| Formula | Space group | System | Method | Bulk modulus B$_{0}$ [GPa] |
|---|---|---|---|---|
| Al2 Co2 Pt2 Ta1 Ti1 | Pmm2, #25 | 1/1 superlattice | MACE-MPA-0 (machine-learned potential) | 203 |
| Co2 Ge1 Mn2 Si1 | P-6m2, #187 | 1/1 superlattice | DFT (LDA) | 231 |
| Cr2 Ga1 | I4/mmm, #139 | - | DFT-PBEsol | 211 |
| Cd3 Tl3 Zr1 | R3m, #160 | 2/2 superlattice | PET-MAD-S 1.6 (machine-learned potential) | 50 |
| Co4 Fe1 Pt1 | Amm2, #38 | - | PET-OMat-S (machine-learned potential) | 154 |
| Be1 Ca2 H2 Mg1 Sb2 | P3m1, #156 | 1/1 superlattice | DFT-PBEsol | 45 |
| Cd2Mg4S2Te3Se | Cm | - | PET-OMAD-S (machine-learned potential) | 43 |
| Cu2AuGaS4 | I-42m | - | MACE-MPA-0 (machine-learned potential) | 74 |
| Cd2 Nb4 Ti1 Zr1 | Pmmm, #47 | 2/2 superlattice | SevenNet-l3i5 (machine-learned potential) | 145 |
| Al2 Pt2 Rh1 | Cmmm, #65 | - | PET-OMat-S (machine-learned potential) | 178 |
| Co1 Mo2 Ni1 | Pmm2, #25 | - | PET-OMat-S (machine-learned potential) | 240 |
| Fe1 Se2 Zr6 | P-62m, #189 | - | MACE-MPA-0 (machine-learned potential) | 148 |